Calculated properties

With r2SCAN, we obtain for Sr2Ca3O5 (P21/m) a crystal density of 4.12 g/cm^3, a signed distance to the hull of all other phases (positive above) of 27 meV per atom and a cohesive energy Ec of 5.50 eV per atom. With r2SCAN, we obtain for VCrMn4Co6B6 (Pm) a shear modulus μ of 166 GPa and an elastic modulus of 404 GPa. Calculations on MnFe3O2(PO4)2 (P21/c) with r2SCAN+U yield a calculated min. direct gap of 1.40 eV. With r2SCAN+U, we obtain for Li2FeO3 (No. 15) a volume per atom of 8.3 Å^3/atom. With r2SCAN+rVV10, we obtain for the (010) surface plane of ordered CdSb0.5As0.5 (No. 29) an E_surf of 0.55 J/m^2. Calculations on Mn2InCrS6 (No. 15) with r2SCAN+rVV10 yield a formation energy from the elements of -0.88 eV per atom. With r2SCAN+U, we obtain for manganese orthotitanate spinel (No. 227) a crystal density of 4.53 g/cm^3 and a signed distance to the hull of all other phases (positive above) of 26 meV per atom. Experiment gives it a density of 4.49 g/cm³ (β, cubic spinel, X-ray density). With r2SCAN+D4, we obtain for the (10-11) surface plane of sulphur (S) (No. 148) an E_surf of 0.13 J/m^2. With r2SCAN+rVV10, we obtain for ScCoBi7 (No. 143) a largest site-resolved magnetic moment of 1.92 Bohr magnetons, a net magnetization of 0.08 T, a magnitude of the spin polarisation P at the Fermi energy of 22 % and an energy by which FM order is favored over the best competing order of 166 meV per magnetic atom. With PBEsol+DMFT at 600 K with a fixed double counting, paramagnetic, we obtain for LiFe3Co3AsP3 (P-6m2) (double counting: fixed, kelvin: 600) a DMFT spectral gap in the paramagnetic state of 0.0 eV, a ratio of the DMFT effective mass to the band mass of 2.00, a γ_DMFT per f.u. of 51.9 mJ/(mol K²), a maximum persistent local magnetic moment along one axis in the paramagnetic state (DMFT) of 0.90 Bohr magnetons and a largest unscreened (instantaneous) local moment along one axis within DMFT of 1.92 Bohr magnetons. With r2SCAN+rVV10, we obtain for CuAu-ordered In0.5Ga0.5Sb a magnetic moment of 0.00 μ_B/atom. With r2SCAN, we obtain for TiTa3Mn8 (No. 156) a crystal density of 10.13 g/cm^3, a cohesive energy Ec of 4.60 eV per atom and a N(EF) of 0.804 per eV per atom. Calculations on SrCa3Mg2Ir2O12 (No. 201) with r2SCAN, by a search for non-collinear orders yield a total magnetization from a noncollinear calculation of 0.00 μB per formula unit. Calculations on the (101) surface of Ba2SrCu3O7 (Pmmm) with r2SCAN yield an E_surf of 0.87 J/m^2. With r2SCAN, we obtain for Ta3Ni2Ga (No. 10) a crystal density of 13.88 g/cm^3, a signed distance to the hull of all other phases (positive above) of 2 meV per atom, a cohesive energy Ec of 6.33 eV per atom and a N(EF) of 0.74 per eV per atom. Calculations on Ca2FeN3 (No. 15) with r2SCAN yield a shear modulus μ of 52 GPa and an elastic modulus of 133 GPa. With r2SCAN, we obtain for Ge3O5 (P21/c) a formation energy from the elements of -1.54 eV per atom. With r2SCAN, we obtain for Mn6AlSi (No. 123) a largest site-resolved magnetic moment of 3.55 Bohr magnetons, a net magnetization of 0.35 T, a magnitude of the spin polarisation P at the Fermi energy of 77 % and an energy by which FM order is favored over the best competing order of -195 meV per magnetic atom. With PBEsol, we obtain for WNiP (No. 189) a shear modulus μ of 98 GPa and an elastic modulus of 264 GPa. Calculations on the (001) surface of Na2Mg3Pb2 (C2/m) with r2SCAN yield an E_surf of 0.20 J/m^2. Calculations on MgNiO(BO3) (No. 62) with r2SCAN+U yield a largest site-resolved magnetic moment of 1.04 Bohr magnetons, a net magnetization of 0.00 T and an energy by which FM order is favored over the best competing order of -1 meV per magnetic atom. Calculations on PdCrSe3 (No. 11) with r2SCAN+rVV10 yield a crystal density of 6.68 g/cm^3, a signed distance to the hull of all other phases (positive above) of 66 meV per atom, a cohesive energy Ec of 3.78 eV per atom and a N(EF) of 0.39 per eV per atom. With r2SCAN, we obtain for the (114) surface plane of Pt2MnGa (No. 139) a work function Φ of 4.55 eV. With r2SCAN, we obtain for Bi2IrO5 (No. 15) (remark: the magnetic order is undecided) a largest site-resolved magnetic moment of 0.30 Bohr magnetons, a net magnetization of 0.00 T, a magnitude of the spin polarisation P at the Fermi energy of 0.00 % and an energy by which FM order is favored over the best competing order of -1 meV per magnetic atom.